Simulation summary

compound, case, method, remark, Bader charge of W (ground state) [e], "Bader charge of W (with the core hole, counting its charge) [e]", range of the initial-state W 4f7/2 shifts over the like atoms (highest less lowest) [eV]
bare W(110) surface, "surface W atom (bonded to H and 10 W; level with the adsorbate-free surface's top heavy atom; one of 2 alike) beside the adsorbed product of the step B2H6 → H* + B2H5* (B2H6 dissociates at its B-H bond), coverage 0.88 per nm²", r2SCAN on r2SCAN+rVV10 geometries, the product may have lower forms, 0.13, -0.45, 0.07